Simulation summary

At the r2SCAN+rVV10 level, the band of the O-H stretch of hydrogen-bonded OH bonded to Si (mixed with the O-H stretch of hydrogen-bonded OH bonded to Ge; the lower in wavenumber of 2 such; one mode per cell) at the reacting site before the step Ge-O-H* + HfCl4 → Ge-O-HfCl3* + HCl (earlier: GeCl4 binds at O-H and loses Cl as HCl, then H2O replaces the grafted group's Cl with OH, releasing HCl (three times)) on α-cristobalite SiO₂(101) slab bearing 4.9 single silanols (≡Si-OH) per square nanometer of surface (in-plane cell area of 1.6 nm²) (remark: such values missed their lab check in r2SCAN+rVV10; rough for a hydrogen-bonded group) shows an anharmonic frequency (Morse estimate) of 3204 cm⁻¹.